Computed values

With r2SCAN meta-GGA, we obtain for F at the coincidence interface of Ru(0001) with Ti-terminated TiN(111) (one solute atom per 1.01 nm², matched at 16:13 surface cells, rotated by 13.9°, TiN strained by 0.3% and 0.3%) (remark: not checked against measurements; an idealized interface, with no sites tried inside the TiN) a segregation energy from a substitutional site in bulk Ru (negative if bound) (most stable site) of -3.58 eV.
With scalar-relativistic PBE0, we obtain for a two-atom system of uncharged Co and Bi in free space (lowest electronic state found, relative to the separate atoms) (remark: not checked against measurements) an interaction energy (0.35 Å apart) of 7949.2 eV, an interaction energy (0.4 Å apart) of 5446.9 eV, an interaction energy (0.45 Å apart) of 3859.3 eV, an interaction energy (0.5 Å apart) of 2787.4 eV, an interaction energy (0.6 Å apart) of 1484.2 eV and an interaction energy (0.7 Å apart) of 830.6 eV.
With r2SCAN meta-GGA, we obtain for the Sc-C pair (Sc_Si–C_i) in 4H-carborundum (4H polytype, charge -1, Cs symmetry, atom: the defect's C, with 1 C, 1 Si and 1 Sc as neighbours) a single-atom (Einstein) wavenumber (stiffest axis, with all other atoms held) of 1232 cm-1, a single-atom (Einstein) wavenumber (middle axis, with all other atoms held) of 666 cm-1 and a single-atom (Einstein) wavenumber (softest axis, with all other atoms held) of 448 cm-1.
With PBEsol on HSE06 geometries, we obtain for the Hf-H pair (Hf_Si–H_i) in alpha-quartz silicon(IV) oxide (charge 0, spin 1/2, about C1 symmetry, nucleus: O with 2 Si at 1.61 to 1.62 Å, 2.33 Å from the atom with the most spin, mean of 2 alike) (remark: this charge is never the stable one) an isotropic ¹⁷O hyperfine coupling a of -16.1 MHz, an axial ¹⁷O hyperfine coupling b (A∥ = a + 2b) of -5.24 MHz, a quadrupole coupling eQVzz/h of ¹⁷O of -5.03 MHz and a net spin on the atom (in its Voronoi cell) of 0.030 electrons.